{"compound": "monoclinic BaFe4InO7(001)", "space_group": "P2_1", "system": "terminated by Fe over O", "method": "r2SCAN+U", "perpendicular relaxation of the outermost iron atoms away from the slab's central plane [Å]": -0.10}
{"compound": "α-SrTa2O6(010)", "system": "terminated by half a layer of SrO2 over O", "method": "r²SCAN", "perpendicular relaxation of the outermost strontium atoms away from the slab's central plane [Å]": 0.00, "perpendicular relaxation of the outermost oxygen atoms away from the slab's central plane [Å]": 0.02}
{"compound": "rhombohedral KAuF6(11-20)", "space_group": "R-3m", "system": "terminated by 2 F over KAuF2", "method": "r²SCAN", "perpendicular relaxation of the outermost fluorine atoms away from the slab's central plane [Å]": 0.05}
{"compound": "monoclinic Fe5Ni7(312)", "space_group": "C2/m", "system": "terminated by Fe5Ni7 over Fe5Ni7", "method": "r²SCAN", "perpendicular relaxation of the outermost iron atoms away from the slab's central plane [Å]": 0.05, "perpendicular relaxation of the outermost nickel atoms away from the slab's central plane [Å]": -0.07}
{"compound": "TbAl2Si2", "space_group": "P-3m1", "system": "(10-10) surface, ending in half a plane of Tb over AlSi", "method": "r²SCAN", "perpendicular relaxation of the outermost terbium atoms away from the slab's central plane [Å]": -0.28}
{"compound": "B2 YIr", "space_group": "Pm-3m", "system": "(110) surface, ending in YIr over YIr", "method": "r²SCAN", "perpendicular relaxation of the outermost iridium atoms away from the slab's central plane [Å]": -0.18, "perpendicular relaxation of the outermost yttrium atoms away from the slab's central plane [Å]": 0.07}
{"compound": "trigonal NiAuBi2(10-11)", "space_group": "P-3m1", "system": "terminated by half a layer of Ni over Bi", "method": "r²SCAN", "perpendicular relaxation of the outermost nickel atoms away from the slab's central plane [Å]": -0.79}
{"compound": "orthorhombic CrO3(100)", "space_group": "Ama2", "system": "terminated by half a layer of CrO2 over O", "method": "r2SCAN+rVV10", "perpendicular relaxation of the outermost chromium atoms away from the slab's central plane [Å]": -0.84}
{"compound": "SmAsS", "space_group": "Pnma", "system": "(010) surface, ending in SmAsS over SmAsS", "method": "r²SCAN", "perpendicular relaxation of the outermost samarium atoms away from the slab's central plane [Å]": -0.28, "perpendicular relaxation of the outermost arsenic atoms away from the slab's central plane [Å]": 0.00, "perpendicular relaxation of the outermost sulfur atoms away from the slab's central plane [Å]": 0.15}
{"compound": "monoclinic In2SnBi2(010)", "space_group": "C2/m", "system": "terminated by In2SnBi2 over In2SnBi2", "method": "r2SCAN+rVV10", "perpendicular relaxation of the outermost tin atoms away from the slab's central plane [Å]": -0.20, "perpendicular relaxation of the outermost bismuth atoms away from the slab's central plane [Å]": -0.17, "perpendicular relaxation of the outermost indium atoms away from the slab's central plane [Å]": -0.06}
{"compound": "orthorhombic CsFe2Se3(130)", "space_group": "Cmcm", "system": "terminated by Se over Se", "method": "r2SCAN+rVV10", "perpendicular relaxation of the outermost selenium atoms away from the slab's central plane [Å]": -0.08}
{"compound": "orthorhombic Ca5MoN5(011)", "space_group": "Pbcm", "system": "terminated by N over CaN, Ca, Ca (out of Ca2N) and CaMo", "method": "r²SCAN", "perpendicular relaxation of the outermost nitrogen atoms away from the slab's central plane [Å]": -0.17}
{"compound": "orthorhombic TaO2(302)", "space_group": "Pbca", "system": "terminated by 0.125 O (out of TaO2) over half a layer of TaO2, TaO1.875 (out of TaO2) and TaO2", "method": "r²SCAN", "perpendicular relaxation of the outermost oxygen atoms away from the slab's central plane [Å]": -0.40}
{"compound": "orthorhombic Hg5O4Cl2(110)", "space_group": "Ibam", "system": "terminated by Cl over half a layer of Hg, 2 O, Hg and Hg3O2", "method": "r²SCAN", "perpendicular relaxation of the outermost chlorine atoms away from the slab's central plane [Å]": 0.22}
{"compound": "TbAg2Si2", "space_group": "I4/mmm", "system": "(001) surface, ending in half a plane of Ag over Si", "method": "r²SCAN", "perpendicular relaxation of the outermost silver atoms away from the slab's central plane [Å]": -0.48}
{"compound": "tetragonal Ba3In2O5F2(100)", "space_group": "I4/mmm", "system": "terminated by Ba3In2O5F2 over Ba3In2O5F2", "method": "r²SCAN", "perpendicular relaxation of the outermost fluorine atoms away from the slab's central plane [Å]": -0.57, "perpendicular relaxation of the outermost indium atoms away from the slab's central plane [Å]": -0.05}
{"compound": "hexagonal Ni2Ga(10-10)", "space_group": "P6_3/mmc", "system": "terminated by NiGa over 2 Ni", "method": "r²SCAN", "perpendicular relaxation of the outermost nickel atoms away from the slab's central plane [Å]": -0.06, "perpendicular relaxation of the outermost gallium atoms away from the slab's central plane [Å]": 0.00}
{"compound": "cubic ordered Sn0.5Ge0.5F3(100)", "space_group": "Fm-3m", "system": "terminated by F over SnGeF4", "method": "r²SCAN", "perpendicular relaxation of the outermost fluorine atoms away from the slab's central plane [Å]": -0.29}
{"compound": "orthorhombic Cu2GaF6(101)", "space_group": "Pnnm", "system": "terminated by F over CuF", "method": "r²SCAN", "perpendicular relaxation of the outermost fluorine atoms away from the slab's central plane [Å]": -0.35}
{"compound": "TbZrSb", "space_group": "I4/mmm", "system": "(101) surface, ending in half a plane of Zr over Tb", "method": "r2SCAN+rVV10", "perpendicular relaxation of the outermost zirconium atoms away from the slab's central plane [Å]": -0.22}
{"compound": "SrY2RhO6", "space_group": "P21/c", "system": "(11-1) surface, ending in O over Y2O and O", "method": "r²SCAN", "perpendicular relaxation of the outermost oxygen atoms away from the slab's central plane [Å]": -0.24}
{"compound": "cubic NbBe2(100)", "space_group": "Fd-3m", "system": "terminated by half a layer of Nb over 2 Be", "method": "r²SCAN", "perpendicular relaxation of the outermost niobium atoms away from the slab's central plane [Å]": -0.25}
{"compound": "SrCu4S3", "space_group": "Cmcm", "system": "(010) surface, ending in Sr over 2 S", "method": "r²SCAN", "perpendicular relaxation of the outermost strontium atoms away from the slab's central plane [Å]": -1.08}
{"compound": "Sr5Mn2N6", "space_group": "C2/c", "system": "(11-1) surface, ending in Sr (out of SrN) over N (out of SrN) and Sr", "method": "r²SCAN", "perpendicular relaxation of the outermost strontium atoms away from the slab's central plane [Å]": 0.07}